wurtzite MgO [P63mc], [11-20]–[1-100] shear strain: +4.5% by PBE -> strain energy 3.708 meV atom⁻¹, shear component of the stress tensor 2.107 GPa
Cu2CdSnO4 [C2/m], (001) biaxial strain, ε = -1.5% by r2SCAN -> strain energy 4.798 meV atom⁻¹, mean in-plane stress σ∥ (positive = tensile) -3.485 GPa
GaPO4 [I-4], +2.4% strain applied along the [110] axis by MACE-MPA-0 (machine-learned potential) -> strain energy 1.031 meV atom⁻¹, uniaxial stress σ (positive in tension) 0.875 GPa
Ni2GeO4 [Fd-3m], +1.5% biaxial strain in the (001) plane by CHGNet 0.3.0 (machine-learned potential) -> strain energy 2.319 meV atom⁻¹, mean in-plane stress σ∥ (positive = tensile) 2.550 GPa
4H-Ge [P63/mmc], +4.5% biaxial strain in the (0001) plane by r2SCAN -> strain energy 44.58 meV atom⁻¹, mean in-plane stress σ∥ (positive = tensile) 6.345 GPa
cotunnite (PbCl2) [Pnma], +3.6% biaxial strain in the (010) plane by PBE -> strain energy 3.122 meV atom⁻¹, mean in-plane stress σ∥ (positive = tensile) 0.548 GPa
rock-salt BaSe [Fm-3m], (001) biaxial strain, ε = -0.75% by r²SCAN+D3(BJ) -> strain energy 1.726 meV atom⁻¹, mean in-plane stress σ∥ (positive = tensile) -0.825 GPa
WCr3O8 [Cmmm], (001) biaxial strain, ε = -0.8% by MACE-MPA-0 (machine-learned potential) -> strain energy 1.361 meV atom⁻¹, mean in-plane stress σ∥ (positive = tensile) -2.572 GPa